First-principles data

Formula  Symmetry  Functional  Remark  Result
tetragonal Cs2ReBrCl5  I4mm  r²SCAN+rVV10  -  mean Bader charge (Cs) 0.87 e; mean Bader charge (Re) 1.77 e; mean Bader charge (Br) -0.52 e; mean Bader charge (Cl) -0.60 e
orthorhombic ZrTa3B4  Pmm2  r²SCAN  -  volume 12 Å³/atom
monoclinic La6AsS5  C2/m  r²SCAN+rVV10  -  bulk modulus 84 GPa
cubic Ag7Ge  Fm-3m  r²SCAN  -  plasma frequency 6.53 eV; rms Fermi velocity 9.96 ×10⁵ m/s; resistivity times mean free path 12.1 ×10⁻¹⁶ Ω m²
trigonal La2YSb3  P-3m1  r²SCAN+rVV10  -  plasma frequency 1.40 eV; rms Fermi velocity 5.12 ×10⁵ m/s; resistivity times mean free path 131 ×10⁻¹⁶ Ω m²; lowest plasma frequency 1.38 eV; highest plasma frequency 1.41 eV; resistivity times mean free path along best axis 130 ×10⁻¹⁶ Ω m²
tetragonal K2SeBr2Cl4  I4/mmm  r²SCAN+rVV10  -  electron mass (in the ab plane) 0.53 m_e; electron mass (along c) 0.35 m_e
Nb5Rh4Pt  P4/mmm  r²SCAN  -  formation energy -0.5 eV/atom
tetragonal Sr2Zn3Ga5  P-4m2  r²SCAN  -  mean Bader basin volume (Sr) 19.1 Å³; mean Bader basin volume (Zn) 19.6 Å³; mean Bader basin volume (Ga) 21.3 Å³
PdAg2Bi  F-43m  r²SCAN  -  permittivity at 633 nm (ε1) -4.8; permittivity at 633 nm (ε2) 22
La2RhPt3Sn4  P-4m2  r²SCAN  -  permittivity at 633 nm (ε1) -0.82; permittivity at 633 nm (ε2) 15
triclinic CaTi4O8  P-1  r²SCAN+U  -  shear modulus 52.1 GPa; Young's modulus 131 GPa; Poisson ratio 0.26; density 3.45 g/cm³; hydrostatic bulk modulus 80.6 GPa; universal anisotropy index 2.9
tetragonal Mg2CdZn2Te5  I-4m2  r²SCAN+rVV10  -  gap slope with pressure 85.1 meV/GPa; calculated gap slope with log volume -3.75 eV; calculated least direct gap slope with log volume -3.75 eV; hydrostatic bulk modulus 44.0 GPa
monoclinic Tl2BaFe3F12  C2/m  HSE06  -  calculated least direct gap 1.22 eV; calculated band gap with spin-orbit coupling 1.22 eV
tetragonal Ni4RhPt  P4/mmm  r²SCAN  -  volume 12 Å³/atom
orthorhombic Tm2CrS4  Pca21  HSE06  4f levels left out  calculated least direct gap 1.15 eV
Tl3MnCr3Se8  R-3m  r²SCAN  -  field gradient Vzz (Cr) 1.03 ×10²¹ V/m²; field gradient's asymmetry (Cr) 0.21; quadrupole coupling size (Cr) 3.72 MHz; highest NQR line (Cr) 1.87 MHz
NaNpBr4  Imma  r²SCAN+U  -  formation energy -1.9 eV/atom
tetragonal VZn2  I4/mmm  r²SCAN  metallic, and in good metals electrons carry most of the heat  bulk over shear modulus 2.05; longitudinal sound speed 5.03 km/s; transverse sound speed 2.73 km/s; mean sound speed 3.05 km/s; Debye temperature 378 K; minimum lattice thermal conductivity 1.0 W/(m K)
monoclinic Zr(C2O4)(OH)2  C2/c  r²SCAN  -  field gradient Vzz (Zr) 11.0 ×10²¹ V/m²; field gradient's asymmetry (Zr) 0.78; quadrupole coupling size (Zr) 46.6 MHz; highest NQR line (Zr) 12.8 MHz; field gradient Vzz (H) 3.73 ×10²¹ V/m²; field gradient's asymmetry (H) 0.05
tetragonal Ti2Pt2Cu2InAl  P-4m2  r²SCAN  -  field gradient Vzz (Cu) -0.97 ×10²¹ V/m²; field gradient's asymmetry (Cu) 0.37; quadrupole coupling size (Cu) 5.14 MHz; highest NQR line (Cu) 2.63 MHz; field gradient Vzz (In) 2.14 ×10²¹ V/m²; field gradient's asymmetry (In) 0.00
tetragonal Fr3SeF7  P4/mbm  r²SCAN  -  mean Bader basin volume (Fr) 39.6 Å³; mean Bader basin volume (Se) 9.4 Å³; mean Bader basin volume (F) 16.4 Å³
monoclinic In5Sn  C2/m  r²SCAN  -  absorption of a small sphere in water (400 to 700 nm) 4.7 μm²/μm³; absorption of a small sphere in water (700 to 1350 nm) 1.8 μm²/μm³
monoclinic La4SnTe2Se  P2/m  r²SCAN+rVV10  -  colour CIELAB (L*) 63; colour CIELAB (a*) -2; colour CIELAB (b*) 5; colour CIELAB (C*) 5
hexagonal La5Sn3C  P63/mcm  r²SCAN  -  net magnetic moment 0.1 μB/atom